Computed values

Q: What does optB86b-vdW give for CoCu in P-6m2 (remark: doubtful: it includes the strain energy of another functional's geometry)?
A: The energy of formation is 0.2 eV/atom.

Q: What does MACE-MPA-0 (machine-learned potential) give for monoclinic PdNi5 in C2/m?
A: The energy of formation is 0.0 eV/atom.

Q: What does PBE give for rhombohedral Ru4GeSn3 in R3?
A: The energy of formation is 0.1 eV/atom.

Task: estimate the MACE-MPA-0 (machine-learned potential) result for Mg4Zn3O7 in R-3m.
Answer: energy of formation -2.2 eV/atom

Q: What does AM05 give for K2SnTe3 in Cmce (remark: doubtful: it includes the strain energy of another functional's geometry)?
A: The energy of formation is -0.7 eV/atom.

Q: What does LDA give for Ga3B3AsSb5 in Cm?
A: The energy of formation is 0.2 eV/atom.

Q: What does r²SCAN+rVV10 give for NbWS2Se2 in Pm?
A: The energy of formation is -0.9 eV/atom.

Q: What does PET-OMat-S (machine-learned potential) give for hexagonal HfMoN2 in P-6m2?
A: The energy of formation is -1.0 eV/atom.

Q: What does PBEsol give for trigonal InGaNAs in P3m1?
A: The energy of formation is -0.1 eV/atom.

Task: estimate the MS2 result for TeSe in P4/mmm (remark: doubtful: it includes the strain energy of another functional's geometry).
Answer: energy of formation 0.1 eV/atom

Task: estimate the r²SCAN result for monoclinic Ru3IrO8 in P2/m (remark: doubtful: it includes the strain energy of another functional's geometry).
Answer: energy of formation -1.1 eV/atom

Q: What does LDA give for rhombohedral Sb2SeTe2 in R3m (remark: doubtful: it includes the strain energy of another functional's geometry)?
A: The energy of formation is -0.1 eV/atom.